First-principles data

PBEsol run on SrAs (space group P-6m2), neutral Sr vacancy (site 1 of 2), 32-atom cell finished: density of states N(E) averaged over approximately EF ± 0.4 eV = 0.301 states/eV per atom
AM05+U run on RbMgCrF6 (space group P312), K substituting for Rb, 25% K finished: total spin magnetic moment of the cell = 12 μB, maximum local spin moment = 2.960 μB
HSE06 run on Ba3Tm2O5Cl2 (space group I4/mmm, tetragonal) (remark: doubtful) finished: theoretical largest energy gap near the Fermi level = 5.038 eV
PBEsol run on Sr4YSe5 (space group I4/m, tetragonal) finished: density of states N(E) averaged over approximately EF ± 0.4 eV = 0.253 states/eV per atom
r2SCAN run on Cd2ZnS3 (space group Cm, monoclinic) finished: E_onset (α = 10 μm⁻¹) = 3.411 eV, R(589 nm) = 19.83 %, index of refraction at 589 nm = 2.582, imaginary part of the refractive index at 589 nm = 0.229, index of refraction at 193 nm = 2.453, imaginary part of the refractive index at 193 nm = 1.843
HSE06 run on Au4Sn3Sb (space group Pmm2, orthorhombic) finished: volume per atom = 22.2 Å3/atom
PBEsol run on CaAg2In (space group P6_3/mmc, hexagonal), (10-10) facet, d_slab = 12.3 Å finished: density of states N(E) averaged over approximately EF ± 0.2 eV = 0.479 states/eV per atom
MACE-MPA-0 (machine-learned potential) run on Sc2ZrIn (space group I4/mmm, tetragonal), (100) facet, d_slab = 13.1 Å finished: surface energy per unit area = 1.27 J/m2